crystal & space group & case & functional & result \\
\hline
monoclinic Al₇PAs₆ & Cm, no. 8 & germanium-on-aluminum substitution (site 1 of 4), 1 in every 14 substituted & DFT-PBEsol & calculated widest band gap in the vicinity of the Fermi level 0.778 eV; calculated electronic gap between occupied and empty levels 0.000 eV \\
rhombohedral SnIn₃Au₂ & R-3m, no. 166 & (10-11)-oriented surface, 12.0 Å thin film & DFT-PBEsol & average DOS within approximately ±0.2 eV of the Fermi level 0.388 states/eV per atom \\